NiSi(010) (bare, space group Pnma, shortest axis b), reaction Ru(EtCp)2 → C14H17Ru* + H* (by C-H scission; Ru(EtCp)2 = bis(ethylcyclopentadienyl)ruthenium), 1.13 nm² of surface per supercell by rev-vdW-DF2//r²SCAN+rVV10 (remark: r2SCAN+rVV10 missed its lab check on barriers; a higher saddle may lie on the way; crowded by its periodic images; the slab has a lower form) -> energy of the transition state with respect to the separated reactants -1.03 eV
clean CoSi2(111) surface with Si-Co-Si trilayer termination, reaction Ru(tmm)(CO)3 → Ru(tmm)(CO)2* + CO* (Ru(tmm)(CO)3 = tricarbonyl(trimethylenemethane)ruthenium) at a full inhibitor layer of aniline (bound by aniline → C6H6N* + H*; 3.6 per nm²), 1.10 nm² of surface per supercell by optB88-vdW//r²SCAN+rVV10 (remark: not checked against measurements; a structure isn't fully relaxed; from a constrained structure, not a true saddle; the true top may be higher) -> energy of the transition state with respect to the separated reactants 1.58 eV, surface reaction barrier starting from the adsorbed state 2.36 eV, ΔETS = ETS(with inhibitor) − ETS(without inhibitor), best site on each surface 2.99 eV
bare Cu(111), reaction [C4H7O2]* + Ru(EtCp)2 → EtCp* + [C4H7O2]Ru(EtCp)* (Ru(EtCp)2 = bis(ethylcyclopentadienyl)ruthenium) at a full inhibitor layer of butanoic acid (bound by nPrCOOH → C4H7O2* + ½ H2; 6.1 per nm²), less one molecule per cell,, 1.48 nm² cell by rev-vdW-DF2//r²SCAN+rVV10 (remark: not checked against measurements; a surface atom is drawn up, over an unknown barrier; from a constrained structure, not a true saddle) -> energy of the transition state with respect to the separated reactants 5.44 eV, surface reaction barrier starting from the adsorbed state 5.91 eV
clean cobalt (0001) surface, reaction CoCp(CO)2 → Co(C5H5)(CO)* + CO* (CoCp(CO)2 = dicarbonyl(cyclopentadienyl)cobalt) at a full inhibitor layer of acetylacetone (enol) (bound by Hacac → C5H7O2* + ½ H2; 2.7 per nm²), less one molecule per cell,, 1.47 nm² of surface per supercell by optB88-vdW//r²SCAN+rVV10 (remark: not checked against measurements; from a constrained structure, not a true saddle) -> energy of the transition state with respect to the separated reactants -1.74 eV, surface reaction barrier starting from the adsorbed state 0.36 eV, ΔETS = ETS(with inhibitor) − ETS(without inhibitor), best site on each surface 0.59 eV